Simulation summary

Calculations on an Al atom (in C2H6Al; bonded to 2 C, and to 2 O of the surface) of the adsorbed product of the step O-H* + AlMe3 → O-AlMe2* + CH4 on bixbyite-phase Y2O3(111) after hydroxylation, with 3.1 OH/nm² in bridging positions (coverage 0.52 per nm²) with HSE06 ΔSCF on r²SCAN+rVV10 geometries (remark: not checked against measurements; the product may have lower forms) yield a binding-energy shift ΔEB of the Al 2p3/2 level relative to Al with 3 C neighbors in gaseous Me3Al of -2.79 eV.
Calculations on a surface Al atom (bonded to 4 O, and to N of the adsorbate; 1.7 Å below the adsorbate-free surface's top heavy atom) beside intact adsorbed Mo(NtBu)2(NMe2)2 on amorphous Al2O3 surface at a coverage of 7.2 OH per nm² (coverage 0.45 per nm²) with HSE06 ΔSCF on r²SCAN+rVV10 geometries (remark: its lab check passed, but had no case like this; one small patch, and a learned potential made the glass; the surface is metastable, as it has a lower form; at best metastable, as a reacted form is lower; a bond of the surface opens) yield an Al 2p3/2 binding energy shift relative to the substrate peak of 0.39 eV.
Calculations on an Al atom (in C2H6Al; bonded to 2 C, and to Br of the surface) of reacted AlMe3 (split into C2H6AlBr (with Br from the slab, with no bond to the surface) and CH3 (on Si)) on Si(100)-(2×1), with one Br on each dimer atom (coverage 0.85 per nm²) with r²SCAN ΔSCF on r²SCAN+rVV10 geometries (remark: not checked against measurements; other products may be lower) yield a binding-energy shift ΔEB of the Al 2p3/2 level relative to Al with 3 C neighbors in gaseous Me3Al of -0.16 eV, an initial-state contribution to the Al 2p3/2 core-level binding-energy shift relative to Al bonded to 3 C in gaseous AlMe3 of 1.26 eV and a final-state effect on the Al 2p3/2 core-level binding-energy shift relative to Al bonded to 3 C in gas-phase Al(CH3)3 of -1.42 eV.
With PBEsol ΔSCF on r²SCAN+rVV10 geometries, we obtain for an Al atom (bonded to 3 C, and to N of the surface) of intact adsorbed AlEt3 on AlN(0001) with 75% NH2 and 25% NH3 on the top-layer Al sites (coverage 1.00 per nm²) (remark: not checked against measurements; the slab has an unscreened polarization field) an Al 2p3/2 binding energy shift with respect to Al bound to 3 C in gas-phase triethylaluminum of -2.81 eV.
Calculations on an Al atom (in C2H6Al; bonded to 2 C, and to 3 Rh of the surface) of the adsorbed product of the step AlMe3 → AlMe2* + Me* on clean Rh(111) (coverage 1.01 per nm²) with r²SCAN ΔSCF on r²SCAN+rVV10 geometries (remark: not checked against measurements; the product may have lower forms) yield a core-level Al 2p3/2 binding-energy shift (relative to Al bonded to 3 C in gaseous AlMe3, after adding the adsorbate-free surface's work function) of -1.65 eV, an initial-state part of the Al 2p3/2 shift (relative to Al bonded to 3 C in gaseous AlMe3, after adding the adsorbate-free surface's work function) of 1.54 eV and a final-state (screening) part of the Al 2p3/2 shift (relative to Al bonded to 3 C in gaseous AlMe3, after adding the adsorbate-free surface's work function) of -3.19 eV.
With r²SCAN ΔSCF on r²SCAN+rVV10 geometries, we obtain for an Al atom (bonded to 3 C, and to O of the surface) of intact adsorbed AlMe3 on anatase TiO2(001) hydroxylated to 4.7 terminal OH groups/nm² (coverage 0.78 per nm²) (remark: not checked against measurements; the real surface's full reconstruction is left out; at best metastable, as a reacted form is lower) a binding-energy shift ΔEB of the Al 2p3/2 level relative to Al with 3 C neighbors in gaseous Me3Al of -1.96 eV, an initial-state contribution to the Al 2p3/2 core-level binding-energy shift relative to Al bonded to 3 C in gaseous AlMe3 of -0.62 eV and a final-state effect on the Al 2p3/2 core-level binding-energy shift relative to Al bonded to 3 C in gas-phase Al(CH3)3 of -1.34 eV.
With RPBE ΔSCF on r²SCAN+rVV10 geometries, we obtain for an Al atom (in C5H12AlO; bonded to O and 2 C, and to 2 Ta of the surface) of reacted AlMe2(OiPr) (split into C5H12AlO (on Ta) and H (on Ta)) on clean Ta(110) (coverage 0.81 per nm²) (remark: not checked against measurements; other products may be lower) a core-level Al 2p3/2 binding-energy shift (relative to Al bonded to O and 2 C in gaseous AlMe2(OiPr), after adding the adsorbate-free surface's work function) of -1.78 eV.
With PBEsol ΔSCF on r²SCAN+rVV10 geometries, we obtain for an Al atom (in C2H6Al; bonded to 2 C, and to 2 As of the surface) of the adsorbed product of the step AlMe3 → AlMe2* + Me* on bare (110) face of InAs (coverage 0.64 per nm²) (remark: not checked against measurements; the product may have lower forms) a binding-energy shift ΔEB of the Al 2p3/2 level relative to Al with 3 C neighbors in gaseous Me3Al of -1.56 eV.
Calculations on an Al atom (bonded to 2 C and Cl, and to 2 O of the surface) of intact adsorbed AlMe2Cl on hydroxylated monoclinic ZrO2(-111), with 4.5 bridging OH per nm² (coverage 0.75 per nm²) with r²SCAN ΔSCF on r²SCAN+rVV10 geometries (remark: not checked against measurements; partly dissociated, with a bond stretched by over 18%; a bond of the surface opens) yield an Al 2p3/2 core-level shift with respect to Al bound to 2 C and Cl in gaseous dimethylaluminum chloride of -2.71 eV, an Al 2p3/2 initial-state shift with respect to Al bound to 2 C and Cl in the gas-phase AlMe2Cl molecule of -1.27 eV and a screening contribution to the Al 2p3/2 CLS relative to gas-phase DMACl (Al bonded to 2 C and Cl) of -1.44 eV.
Calculations on an Al atom (in C5H13AlO; bonded to 2 C and O, and to O of the surface) of reacted AlMe2(OiPr) (turned into C5H14AlO2 (with OH from the slab, on Si)) on Si0.5Ge0.5(100) with every Si–Ge dimer saturated by OH (on Si) and H (on Ge), adjacent dimers in a row oppositely oriented (coverage 0.82 per nm²) with r²SCAN ΔSCF on r²SCAN+rVV10 geometries (remark: not checked against measurements; one random arrangement of the alloy; other products may be lower) yield an Al 2p3/2 core-level shift relative to Al bonded to O and 2 C in gas-phase AlMe2(OiPr) of -1.79 eV, an initial-state part of the Al 2p3/2 shift (relative to Al bonded to O and 2 C in gaseous AlMe2(OiPr)) of -0.39 eV and a ΔBE_fs(Al 2p3/2) relative to Al bonded to O and 2 C in gas-phase AlMe2(OiPr) of -1.40 eV.
Calculations on an Al atom (bonded to 3 C, and to 3 W of the surface) of intact adsorbed AlEt3 on clean W(110) (coverage 0.88 per nm²) with RPBE ΔSCF on r²SCAN+rVV10 geometries (remark: not checked against measurements; at best metastable, as a reacted form is lower) yield a core-level Al 2p3/2 binding-energy shift (relative to Al bonded to 3 C in gaseous AlEt3, after adding the adsorbate-free surface's work function) of -1.74 eV.
Calculations on an Al atom (bonded to 2 C and Cl, and to F of the surface) of intact adsorbed AlMe2Cl on SiO2 (amorphous, 4.1 surface F per nm²) (coverage 0.69 per nm²) with HSE06 ΔSCF on r²SCAN+rVV10 geometries (remark: not checked against measurements; one small patch, and a learned potential made the glass; the surface is metastable, as it has a lower form; at best metastable, as a reacted form is lower) yield an Al 2p3/2 core-level shift with respect to Al bound to 2 C and Cl in gaseous dimethylaluminum chloride of -0.87 eV.
Calculations on an Al atom (in C2H6Al; bonded to 2 C, and to N and Ti of the surface) of the adsorbed product of the step AlMe3 → AlMe2* + Me* on bare (100) face of TiN (coverage 0.86 per nm²) with RPBE ΔSCF on r²SCAN+rVV10 geometries (remark: not checked against measurements; the program warned about the relaxation's electronic state; the product may have lower forms) yield a core-level Al 2p3/2 binding-energy shift (relative to Al bonded to 3 C in gaseous AlMe3, after adding the adsorbate-free surface's work function) of -4.08 eV.
Calculations on an Al atom (in AlCl2; bonded to 2 Cl, and to 2 Ge of the surface) of the adsorbed product of the step AlCl3 → AlCl2* + Cl* on bare Ge(100), with buckled dimers (p(2×2)) (coverage 0.78 per nm²) with r²SCAN ΔSCF on r²SCAN+rVV10 geometries (remark: not checked against measurements; the product may have lower forms) yield an Al 2p3/2 binding energy shift relative to Al bonded to 3 Cl in gas-phase AlCl3 of -4.29 eV, an Al 2p3/2 initial-state shift vs. Al bound to 3 Cl in AlCl3(g) of -1.43 eV and a final-state contribution to the Al 2p3/2 core-level shift relative to Al bonded to 3 Cl in gas-phase AlCl3 of -2.86 eV.